{"compound": "Sn2Ge2SeS3", "system": "nanosheet", "method": "r2SCAN+rVV10", "remark": "doubtful: it includes the strain energy of another functional's geometry", "enthalpy of mixing from the two-dimensional end members SnGeSe2 and SnGeS2 of the same structure type [meV/atom]": 11.58}
{"compound": "SnGeSeS", "system": "nanosheet", "method": "r2SCAN+rVV10", "remark": "doubtful: it includes the strain energy of another functional's geometry", "enthalpy of mixing from the two-dimensional end members SnGeSe2 and SnGeS2 of the same structure type [meV/atom]": 20.10}
{"compound": "Sn2Ge2Se3S", "system": "nanosheet", "method": "r2SCAN+rVV10", "remark": "doubtful: it includes the strain energy of another functional's geometry", "enthalpy of mixing from the two-dimensional end members SnGeSe2 and SnGeS2 of the same structure type [meV/atom]": -3.931}